Simulation summary

With PBEsol+DMFT, we obtain for tetragonal FePdPt₂ (P4/mmm) (+0.75% uniaxial strain along [110]) a maximum dynamically screened moment of a d shell in the paramagnetic state of 2.934 μB and a highest instantaneous on-site magnetic moment of the d electrons of 3.065 μB.

Calculations on hexagonal TiBiS₂ (P-6m2) (+1.8% shear strain between [11-20] and [0001]) with PBEsol+DMFT yield a maximum dynamically screened moment of a d shell in the paramagnetic state of 0.379 μB, a highest instantaneous on-site magnetic moment of the d electrons of 1.556 μB and a mass enhancement factor of 1.309.

Calculations on CaCrMnP2 (I-4m2) (-3% biaxial strain in the (100) plane) with PBEsol+DMFT yield a maximum dynamically screened moment of a d shell in the paramagnetic state of 1.382 μB, a highest instantaneous on-site magnetic moment of the d electrons of 2.278 μB and a mass enhancement factor of 2.773.

Calculations on rhombohedral Mo₂AuC (R-3m) with PBEsol+DMFT yield a maximum dynamically screened moment of a d shell in the paramagnetic state of 0.091 μB, a highest instantaneous on-site magnetic moment of the d electrons of 1.760 μB and a mass enhancement factor of 1.105.

With PBEsol+DMFT, we obtain for hexagonal Sc₃RhAl₃Sn₂ (P-62m) a maximum dynamically screened moment of a d shell in the paramagnetic state of 0.034 μB, a highest instantaneous on-site magnetic moment of the d electrons of 1.155 μB and a mass enhancement factor of 1.008.

Calculations on rhombohedral La₂MnFeO₆ (R-3) with PBEsol+DMFT yield a maximum dynamically screened moment of a d shell in the paramagnetic state of 3.700 μB and a highest instantaneous on-site magnetic moment of the d electrons of 3.742 μB.

With PBEsol+DMFT, we obtain for CaRuO4 (I41/a) (+0.5% biaxial strain in the (001) plane) a maximum dynamically screened moment of a d shell in the paramagnetic state of 1.248 μB and a highest instantaneous on-site magnetic moment of the d electrons of 1.937 μB.

Calculations on cubic MgRuPdIn (F-43m) with PBEsol+DMFT yield a maximum dynamically screened moment of a d shell in the paramagnetic state of 0.154 μB, a highest instantaneous on-site magnetic moment of the d electrons of 1.401 μB and a mass enhancement factor of 1.254.

Calculations on cubic MgRh₂Al (Fm-3m) with PBEsol+DMFT yield a maximum dynamically screened moment of a d shell in the paramagnetic state of 0.027 μB, a highest instantaneous on-site magnetic moment of the d electrons of 1.069 μB and a mass enhancement factor of 1.093.

With PBEsol+DMFT, we obtain for orthorhombic CuCrO₂ (Cmcm) (+3% uniaxial strain along [100]) a maximum dynamically screened moment of a d shell in the paramagnetic state of 2.905 μB and a highest instantaneous on-site magnetic moment of the d electrons of 3.052 μB.

Calculations on Mg2NbAg3 (P4/mmm) with PBEsol+DMFT yield a maximum dynamically screened moment of a d shell in the paramagnetic state of 0.212 μB, a highest instantaneous on-site magnetic moment of the d electrons of 1.821 μB and a mass enhancement factor of 1.114.

Calculations on cubic RhZnSn (F-43m) with PBEsol+DMFT yield a maximum dynamically screened moment of a d shell in the paramagnetic state of 0.035 μB, a highest instantaneous on-site magnetic moment of the d electrons of 1.069 μB and a mass enhancement factor of 1.050.

Calculations on monoclinic Fe₉Ge (C2/m) (at 20 GPa) with PBEsol+DMFT yield a maximum dynamically screened moment of a d shell in the paramagnetic state of 2.080 μB and a highest instantaneous on-site magnetic moment of the d electrons of 2.454 μB.

Calculations on cubic Cr₃W₅ (Im-3m) with PBEsol+DMFT yield a maximum dynamically screened moment of a d shell in the paramagnetic state of 0.096 μB, a highest instantaneous on-site magnetic moment of the d electrons of 1.840 μB and a mass enhancement factor of 1.148.

Calculations on MoPtAl2 (P4/mmm) (on the lattice of MoCuAl2) with PBEsol+DMFT yield a maximum dynamically screened moment of a d shell in the paramagnetic state of 0.422 μB, a highest instantaneous on-site magnetic moment of the d electrons of 1.757 μB and a mass enhancement factor of 1.346.

Calculations on Nb2ZnCl6 (C2/m) with PBEsol+DMFT yield a maximum dynamically screened moment of a d shell in the paramagnetic state of 0.256 μB, a highest instantaneous on-site magnetic moment of the d electrons of 1.602 μB and a mass enhancement factor of 1.377.

Calculations on gamma′-Ni₃Al (Pm-3m) (+1% uniaxial strain along [001]) with PBEsol+DMFT yield a maximum dynamically screened moment of a d shell in the paramagnetic state of 0.155 μB, a highest instantaneous on-site magnetic moment of the d electrons of 1.000 μB and a mass enhancement factor of 1.660.

Calculations on tetragonal MnPtAg (I4mm) with PBEsol+DMFT yield a maximum dynamically screened moment of a d shell in the paramagnetic state of 3.873 μB and a highest instantaneous on-site magnetic moment of the d electrons of 3.977 μB.

Calculations on rhombohedral MgMn₂Zn₄O₇ (R3m) (on the lattice of MgCd2Zn4O7) with PBEsol+DMFT yield a maximum dynamically screened moment of a d shell in the paramagnetic state of 4.826 μB and a highest instantaneous on-site magnetic moment of the d electrons of 4.844 μB.

Calculations on WRh (P4/nmm) with PBEsol+DMFT yield a maximum dynamically screened moment of a d shell in the paramagnetic state of 0.070 μB, a highest instantaneous on-site magnetic moment of the d electrons of 1.277 μB and a mass enhancement factor of 1.058.

With PBEsol+DMFT, we obtain for hexagonal V₄ZnInN₂ (P-6m2) a maximum dynamically screened moment of a d shell in the paramagnetic state of 0.268 μB, a highest instantaneous on-site magnetic moment of the d electrons of 1.881 μB and a mass enhancement factor of 1.354.

Calculations on cubic Ti₄O (Pm-3m) with PBEsol+DMFT yield a maximum dynamically screened moment of a d shell in the paramagnetic state of 0.199 μB, a highest instantaneous on-site magnetic moment of the d electrons of 1.692 μB and a mass enhancement factor of 1.243.

With PBEsol+DMFT, we obtain for orthorhombic Ti₄CN₃ (Amm2) a maximum dynamically screened moment of a d shell in the paramagnetic state of 0.201 μB, a highest instantaneous on-site magnetic moment of the d electrons of 1.462 μB and a mass enhancement factor of 1.241.

Calculations on rhombohedral Cr₂MoRu (R-3m) (on the lattice of Cr2MoFe) with PBEsol+DMFT yield a maximum dynamically screened moment of a d shell in the paramagnetic state of 0.426 μB, a highest instantaneous on-site magnetic moment of the d electrons of 1.988 μB and a mass enhancement factor of 1.329.